[harmonic transition-state theory on r2SCAN+rVV10//rev-vdW-DF2] the reaction Ru(C2H4)Cp(CO)2* → RuCp(CO)2* + C2H4* on Ru(0001) (remark: the same calculation in rev-vdW-DF2 missed its lab check on barriers; a ligand is bound by another atom than usual; an adsorbate's ring lies on the surface, and has nearly left its metal; the path may rise further; only an estimate, as no saddle converged): log₁₀ of the forward rate constant kf (s⁻¹) at 200 °C = 7.1, log₁₀ of the forward rate constant kf (s⁻¹) at 300 °C = 8.0, log₁₀ of the forward rate constant kf (s⁻¹) at 400 °C = 8.7
[harmonic transition-state theory on optB88-vdW//rev-vdW-DF2] elementary step CH2CH* + * → CH2* + CH* on Ir(100) (remark: the same calculation in rev-vdW-DF2 missed its lab check on barriers): log₁₀ of the forward rate constant kf (s⁻¹) at 200 °C = 4.2, log₁₀ of the forward rate constant kf (s⁻¹) at 300 °C = 5.7, log₁₀ of the forward rate constant kf (s⁻¹) at 400 °C = 6.8, common logarithm of the rate constant of the back reaction in s⁻¹ per site, at 300 °C and unit coverages = 1.9
[harmonic transition-state theory on r2SCAN+rVV10//rev-vdW-DF2] the reaction MoO2Cl2* → MoOCl2* + O* on Mo(321) precovered with 7.2 CO per nm², 1.11 nm² cell (remark: the same calculation in rev-vdW-DF2 missed its lab check on clean surfaces' barriers; the layer rearranges into a higher form than its reference, and a lower one may exist; it may split as it lands; may be too fast, as any rise to the separated fragments isn't counted): log₁₀ of the forward rate constant kf (s⁻¹) at 200 °C = 8.1, log₁₀ of the forward rate constant kf (s⁻¹) at 300 °C = 9.0, log₁₀ of the forward rate constant kf (s⁻¹) at 400 °C = 9.6
[harmonic transition-state theory on r2SCAN+rVV10//rev-vdW-DF2] SiFN(CH3)2(ads) → N(CH3)2(ads) + SiF(ads) on Mo5Si3(110) with Si termination (remark: the same calculation in rev-vdW-DF2 missed its lab check on barriers): log₁₀ of the forward rate constant kf (s⁻¹) at 200 °C = 0.2, log₁₀ of the forward rate constant kf (s⁻¹) at 300 °C = 2.2, log₁₀ of the forward rate constant kf (s⁻¹) at 400 °C = 3.6, common logarithm of the rate constant of the back reaction in s⁻¹ per site, at 300 °C and unit coverages = 1.5